Simulation summary

An O vacancy (charge +1; the missing O was bonded to 3 Ga; nearest metals Ga at 1.9 Å, Ga at 2.1 Å, Ga at 2.9 Å, Ga at 3.0 Å and Zn at 3.5 Å) in Ga-Zn-O in the amorphous phase (Ga:Zn at. ratio 5:1) was studied in HSE06 (remark: not checked against measurements; a learned potential made the glass), where its energy relative to the average of the states with one more and one fewer electron (positive means this form is never stable) equals 0.40 eV.

An O vacancy holding one H (charge 0; as H on metal; the missing O was bonded to 2 Ga and 1 Zn; nearest metals Zn at 1.6 Å, Ga at 1.9 Å, Ga at 2.1 Å, Zn at 3.1 Å and Zn at 3.5 Å) in amorphous Ga-Zn oxide (Ga:Zn = 1:2) was studied in HSE06 (remark: not checked against measurements; a learned potential made the glass), where its energy relative to the average of the states with one more and one fewer electron (positive means this form is never stable) equals 1.01 eV.

An O vacancy with one H 2.5 Å away (charge 0; as H on metal; the missing O was bonded to 3 In and 1 Zn; the metals nearest to the vacant site are In at 2.0 Å, In at 2.4 Å, In at 2.5 Å, In at 2.5 Å and Zn at 3.7 Å) in amorphous In-Zn oxide (In:Zn = 5:1) was studied in HSE06 (remark: not checked against measurements; a learned potential made the glass; it may ionize in a larger cell), where its energy relative to the average of the states with one more and one fewer electron (positive means this form is never stable) equals 1.49 eV.

An O vacancy holding one H (charge 0; as H on metal; the missing O was bonded to 2 In and 1 Ga; nearest metals Ga at 2.0 Å, In at 2.3 Å, In at 2.9 Å, Ga at 3.0 Å and In at 3.5 Å) in low-density amorphous InGaZnO$_{4}$ (5.24 g/cm³) was studied in HSE06 (remark: not checked against measurements; a learned potential made the glass; it may ionize in a larger cell), where its energy relative to the average of the states with one more and one fewer electron (positive means this form is never stable) equals 0.44 eV.